| compound | symmetry | theory | remark | result |
|---|---|---|---|---|
| LaPdBi | P63/mmc | r2SCAN+rVV10 | - | field gradient Vzz (La) 1.05 ×10²¹ V/m²; field gradient's asymmetry (La) 0.00; quadrupole coupling size (La) 5.23 MHz; highest NQR line (La) 1.12 MHz; field gradient Vzz (Pd) 10.3 ×10²¹ V/m²; field gradient's asymmetry (Pd) 0.00 |
| Pt2La2Te | P4/mbm | r2SCAN+rVV10 | metallic, and in good metals electrons carry most of the heat | bulk over shear modulus 3.86; longitudinal sound speed 3.36 km/s; transverse sound speed 1.47 km/s; mean sound speed 1.66 km/s; Debye temperature 170 K; minimum lattice thermal conductivity 0.41 W/(m K) |